DFT results

| crystal | space group | system | method | remark | net spin magnetization integrated over the cell [μB] | maximum local spin moment [μB] |
|---|---|---|---|---|---|---|
| GaAl3B2N6 | Cm | neutral B vacancy (site 2 of 2), 36-atom cell | LDA | - | 1 | 0.162 |
| ordered Sn0.5Ge0.5O2 | P-42_1m | neutral germanium vacancy (V_Ge), calculated in a cell of 24 atoms | RPBE | - | 4 | 0.616 |
| ordered Ge1.5Si1.5N4 | Pm | aluminum dopant on a silicon site (Al_Si) (site 2 of 3), substituted fraction x = 1/6 | GGA-PBE | doubtful: the moment doesn't fit the electron count, so bands are partly filled on this k-mesh | 0.716 | 0.137 |
| BiF5 | I4/m | molybdenum dopant on a bismuth site (Mo_Bi), substituted fraction x = 1/4 | PBE+D3(BJ) | - | 0.926 | 0.149 |
| Li2TaNbO6 | R3 | Sn substituting for Nb, 1 in 4 | GGA-PBEsol | - | 0.999 | 0.148 |
| ordered W0.5Mo0.5Te2 | P-6m2 | iron dopant on a molybdenum site (Fe_Mo), substituted fraction x = 1/4 | rev-vdW-DF2 | - | 2.006 | 2.002 |
| ordered Sn0.5Ge1.5SiN4 | R3m | aluminum dopant on a silicon site (Al_Si) (6-fold site), substituted fraction x = 1/4 | PBEsol+D3(BJ) | doubtful: the run may have ended in a false, metastable or unconverged electronic or spin state | 0.000 | 0.000 |
| AlN | F-43m | O substituting for N, 1 in 27 | AM05 | doubtful | 0.001 | 0.000 |
| ordered Na0.75Li0.25I | P-43m | magnesium dopant on a lithium site (Mg_Li), substituted fraction x = 1/4 | PBEsol+D3(BJ) | doubtful: the moment doesn't fit the electron count, so bands are partly filled on this k-mesh | 0.750 | 0.332 |
| Ruddlesden–Popper Zr2Ba3O7 | - | phosphorus dopant on an oxygen site (P_O) (site 3 of 3), substituted fraction x = 1/14 | r²SCAN | doubtful | 0.335 | 0.126 |
| K2Rb2OBr2 | Imm2 | barium dopant on a potassium site (Ba_K) (6-fold site), 25% Ba-doped | GGA-PBE | doubtful | 0.108 | 0.006 |
| α-Ga2O3 | R-3c | neutral gallium vacancy (V_Ga), calculated in a cell of 40 atoms | LDA | - | 3 | 0.329 |